{"formula": "In₂ThF₆", "sg": "P6̄2m", "xc": "HSE06", "formation energy per atom [eV atom⁻¹]": -3.1}
{"formula": "Hg₅Br₃Cl", "sg": "Cm", "xc": "r²SCAN+D3", "formation energy per atom [eV atom⁻¹]": -0.5}
{"formula": "Sr3CdTa8O24", "sg": "P2", "xc": "HSE06", "formation energy per atom [eV atom⁻¹]": -3.0}
{"formula": "KAgBi₂Se₄", "sg": "R3̄m", "xc": "r2SCAN", "formation energy per atom [eV atom⁻¹]": -0.6}
{"formula": "NiSnS", "sg": "P213", "xc": "PBE", "formation energy per atom [eV atom⁻¹]": -0.4}
{"formula": "Ta₂WB₂", "sg": "Cmmm", "xc": "PBE", "formation energy per atom [eV atom⁻¹]": -0.6}
{"formula": "Cd₃AsCl₃", "sg": "Pnma", "xc": "r²SCAN+rVV10", "formation energy per atom [eV atom⁻¹]": -1.0}
{"formula": "Mn₃CoRh₂As₃", "sg": "Amm2", "xc": "r2SCAN", "formation energy per atom [eV atom⁻¹]": -0.4}
{"formula": "PbMg(CO₃)₂", "sg": "R3̄", "xc": "r2SCAN", "formation energy per atom [eV atom⁻¹]": -1.9}
{"formula": "Nb₂ZnSi", "sg": "I4/mcm", "xc": "r2SCAN", "formation energy per atom [eV atom⁻¹]": -0.3}
{"formula": "Ba3SrCuO5", "sg": "Imm2", "xc": "r2SCAN", "formation energy per atom [eV atom⁻¹]": -2.4}
{"formula": "Mg₂NBr", "sg": "R3̄m", "xc": "r2SCAN", "formation energy per atom [eV atom⁻¹]": -1.1}
{"formula": "Na₂Ba(O₂)₂", "sg": "C2/m", "xc": "r2SCAN", "formation energy per atom [eV atom⁻¹]": -1.6}
{"formula": "Th₂AlSn", "sg": "Fm3̄m", "xc": "r2SCAN", "formation energy per atom [eV atom⁻¹]": -0.2}
{"formula": "BaCoOS", "sg": "Cmcm", "xc": "r²SCAN+rVV10", "formation energy per atom [eV atom⁻¹]": -1.8}
{"formula": "Na₃BaIO₆", "sg": "C2", "xc": "r2SCAN", "formation energy per atom [eV atom⁻¹]": -1.5}
{"formula": "Mn2FeGaC", "sg": "P4/mmm", "xc": "PBE", "formation energy per atom [eV atom⁻¹]": -0.1}
{"formula": "GdCu₂I₅", "sg": "C2", "xc": "r2SCAN", "formation energy per atom [eV atom⁻¹]": -0.9}
{"formula": "spinel MnFe2O4", "sg": "Fd-3m", "xc": "r²SCAN+U", "formation energy per atom [eV atom⁻¹]": -1.8, "measured": "formation enthalpy = -1228.8 kJ/mol (cubic, 298 K)"}
{"formula": "BeFe₂(TeO₃)₄", "sg": "Cc", "xc": "r²SCAN+U", "formation energy per atom [eV atom⁻¹]": -1.5}
{"formula": "TlMo₆Se₈", "sg": "R3̄", "xc": "r2SCAN", "formation energy per atom [eV atom⁻¹]": -0.6}
{"formula": "Mg₃Au₂In₄", "sg": "I4/mmm", "xc": "PBE", "formation energy per atom [eV atom⁻¹]": -0.3}
{"formula": "CuNi4O5", "sg": "C2/m", "xc": "r2SCAN", "formation energy per atom [eV atom⁻¹]": -1.1}
{"formula": "Mn₃Os", "sg": "I4/mmm", "xc": "PBE", "formation energy per atom [eV atom⁻¹]": 0.0}
{"formula": "ZrTaO₃F₃", "sg": "R3", "xc": "r2SCAN", "formation energy per atom [eV atom⁻¹]": -3.6}
{"formula": "Sc₂Zr₃Sb₃", "sg": "P6₃/mcm", "xc": "r2SCAN", "formation energy per atom [eV atom⁻¹]": -0.8}
{"formula": "Tl₃TaS₄", "sg": "I4̄3m", "xc": "rev-vdW-DF2", "formation energy per atom [eV atom⁻¹]": -0.7}
{"formula": "CuFeF4", "sg": "I4/mcm", "xc": "r2SCAN", "formation energy per atom [eV atom⁻¹]": -2.1}
{"formula": "NiMnS₂", "sg": "Pnnm", "xc": "r2SCAN", "formation energy per atom [eV atom⁻¹]": -0.8}
{"formula": "ScOs2", "sg": "P63/mmc", "xc": "r2SCAN", "formation energy per atom [eV atom⁻¹]": -0.4}
{"formula": "Cs₂NaPd₃Tl₄", "sg": "R3m", "xc": "r2SCAN", "formation energy per atom [eV atom⁻¹]": -0.2}
{"formula": "CaSO₄", "sg": "P6₄22", "xc": "PBE", "formation energy per atom [eV atom⁻¹]": -2.2, "measured": "formation enthalpy = -340.27 kcal/mol (soluble, α)"}